First-principles data

According to r2SCAN meta-GGA, Ti at the Ir(111)/TiN(111) coincidence interface with N-terminated TiN (solute on an Ir site 0.5 Å from the interface, one per 1.02 nm², 16:13 cell match, 13.9° rotation, TiN strain 0.8% and 0.8%) (remark: not checked against measurements; an idealized interface, with no sites tried inside the TiN) has an energy change on moving the solute from a substitutional site in bulk Ir to the segregation site of -0.59 eV. At the r2SCAN meta-GGA level, an O atom (bonded to 3 In and 1 Zn at 2.06 to 2.22 Å) in amorphous In-Zn oxide (In:Zn = 1:1) (defect-free, quenched sample 6) (remark: such values missed their lab check; a learned potential made the glass) shows a ¹⁷O quadrupole coupling C_Q (eQV_zz/h) of -1.56 MHz and an asymmetry parameter of the nuclear quadrupole interaction of 0.54. At the DFT-LDA level, Zn and Si co-doped wurtzite Al0.75Sc0.25N (4.17% and 4.17% of cation sites, respectively) (0 GPa, one Al32Sc12Si2Zn2N48 quasirandom supercell, lowest of the unconstrained ferroelectric switching paths found, 48 formula units) (remark: not checked against measurements) shows an energy barrier for polarization reversal of 73.7 meV per formula unit. At the r2SCAN+rVV10 level, the etch step (*Ge)3GeBr + H2O(g) → (*Ge)2GeBr(OH) + *GeH (H2O breaking the Ge-Ge back bond) on mono-Br-terminated Ge(111), one Br per top-layer Ge (A = 1.25 nm² per surface cell) shows a zero-point correction to the activation barrier from the adsorbed state of -0.10 eV, a ZPE correction to the transition-state energy (vs. separated reactants) of -0.06 eV, a ZPE correction to E_ads before reaction of 0.04 eV and a difference in zero-point vibrational energy between the product and the separated reactants of -0.01 eV.